Calculations on Pd<sub>8</sub>Al<sub>7</sub>Ir intermetallic (P1, No. 1) (long dopant–dopant distance) with HISS yield a DOS within ~0.4 eV of E<sub>F</sub> of 0.290 states/eV per atom.

With SevenNet-l3i5 (machine-learned potential), we obtain for CoSnPb intermetallic (P4/mbm, No. 127) an average volume per atom of 20 A^3/atom.

Calculations on an Y<sub>Zr</sub> center (site 2 of 3) in ordered Zr<sub>0.75</sub>Ti<sub>0.25</sub>Sb<sub>0.5</sub>As<sub>0.5</sub> (P3m1, No. 156) (on 1 of 12 sublattice sites) with HSE06 yield a DOS within ~0.4 eV of E<sub>F</sub> of 0.304 states/eV per atom.

With r2SCAN, we obtain for a neutral As vacancy (site 4 of 5) in InGaAl3As5 (Cm) (30-atom cell) a mean outward relaxation of the nearest neighbours around the defect of -0.165 Å and a maximum host-atom displacement Δr<sub>max</sub> of 0.999 Å.

Calculations on the (110) facet of Ti<sub>2</sub>FeIr intermetallic (P4/mmm, No. 123) (film 8.4 angstroms in thickness) with PBEsol yield a γ<sub>surf</sub> of 2.3 J m⁻².

Calculations on a Ti<sub>Nb</sub> center in Nb<sub>2</sub>Mo<sub>2</sub>C<sub>3</sub> (niobium molybdenum carbide) (C2/m, No. 12) (on 1 of 8 sublattice sites) with HISS+SOC yield a DOS within ~0.4 eV of E<sub>F</sub> of 0.306 states/eV per atom.

With LDA, we obtain for the (110) facet of CdSnSb<sub>2</sub> (cadmium tin antimonide) (I-42d, No. 122) (film 13.8 angstroms in thickness) an EA of 4.5 eV.

With r2SCAN, we obtain for a Co<sub>Ni</sub> center in Ta<sub>5</sub>Ni<sub>4</sub>P<sub>4</sub> (tantalum nickel phosphide) (P-1, No. 2) (on 1 of 8 sublattice sites) a DOS within ~0.4 eV of E<sub>F</sub> of 0.420 states/eV per atom.

Calculations on a two-dimensional crystal of TiCl<sub>2</sub> (titanium chloride) (R3m, No. 160) (1-layer slab) with r²SCAN+rVV10 yield a cleavage energy of 0.3 J m⁻².

Calculations on the (10-10) facet of Ba<sub>2</sub>Pt<sub>3</sub>Zn<sub>6</sub> intermetallic (P-62m, No. 189) (film 6.8 angstroms in thickness) with r2SCAN yield a workfunction of 2.6 eV.

Calculations on the (100) facet of YbAu<sub>2</sub>Si<sub>2</sub> (ytterbium gold silicide) (I4/mmm, No. 139) (film 4.3 angstroms in thickness) with HSE03 (remark: doubtful: it includes the strain energy of another functional's geometry) yield a γ<sub>surf</sub> of 1.0 J m⁻².

Calculations on the (110) facet of La<sub>3</sub>Cu intermetallic (P4/mmm, No. 123) (film 5.1 angstroms in thickness) with r2SCAN yield a ⟨d<sub>NN</sub>⟩ of 2.968 Å, a slab thickness d between the centres of the outermost atoms of 2.910 Å and a minimum nearest-neighbour distance of 2.896 Å.

With r2SCAN, we obtain for a neutral V<sub>Y</sub> center in YNiGa intermetallic (Pnma, No. 62) (24-atom simulation cell, with respect to the elemental phases) an energy of formation of 3.4 eV.

With r2SCAN, we obtain for La<sub>2</sub>PbO<sub>5</sub> (lanthanum lead oxide) (Pbam, No. 55) an enthalpy of formation of -2.7 eV/atom.

Calculations on a Ga<sub>Au</sub> center in Hf<sub>5</sub>Co<sub>2</sub>Au intermetallic (I4/mcm, No. 140) (on 1 of 4 sublattice sites) with PBEsol yield a ΔE<sub>sub</sub> of 0.3 eV.

Calculations on a neutral V<sub>Te</sub> center (site 2 of 2) in Sc<sub>2</sub>Te<sub>3</sub> (scandium telluride) (C2/m, No. 12) (30-atom supercell, Te-rich conditions) with PBEsol yield an energy of formation of 2.9 eV.

With SG4, we obtain for the (10-10) facet of Ti<sub>2</sub>Al intermetallic (P-62m, No. 189) (film 4.3 angstroms in thickness) a DOS within ~0.2 eV of E<sub>F</sub> of 1.002 states/eV per atom.

Calculations on the (110) surface of LaSb (P4/mmm) (11.7 Å film) with HSE06 (remark: doubtful) yield a DOS within ~0.2 eV of E<sub>F</sub> of 0.329 states/eV per atom.

Calculations on the (100) facet of MgYAl<sub>4</sub> intermetallic (Immm, No. 71) (film 4.5 angstroms in thickness) with r²SCAN+rVV10 yield a workfunction of 4.2 eV.

With OFR2, we obtain for Ag<sub>2</sub>V<sub>3</sub>S<sub>6</sub>Te (P-62m, No. 189) a DOS within ~0.4 eV of E<sub>F</sub> of 0.457 states/eV per atom.

With PET-OMAD-S (machine-learned potential), we obtain for CaGa<sub>2</sub>Sn intermetallic (Pnma, No. 62) (remark: without LO-TO splitting) a highest phonon wavenumber at q = 0 (without LO–TO splitting) of 232 cm^-1.

Calculations on Zr4RuN2 (Cmcm) with r2SCAN yield a DOS within ~0.4 eV of E<sub>F</sub> of 0.454 states/eV per atom.

With r²SCAN+D3(BJ), we obtain for a neutral V<sub>Sb</sub> center in SbP (R3m, No. 160) (simulation box of 32 atoms) a mean outward relaxation of the nearest neighbours around the defect of 0.024 Å and a maximum host-atom displacement Δr<sub>max</sub> of 0.113 Å.

With LDA, we obtain for YTaIr<sub>2</sub>Sb<sub>2</sub> (yttrium tantalum iridium antimonide) (Pmn2<sub>1</sub>, No. 31) a theoretical direct band gap of 1.038 eV.